We ran DFT (PBEsol) on wurtzite InAs(10-10) (t_film = 18.7 Å) and found that its γ_surf is 0.47 J/m2. Measurements on InAs (F-43m) find a surface energy of 0.43 J/m² (single crystal, (110) face, indentation).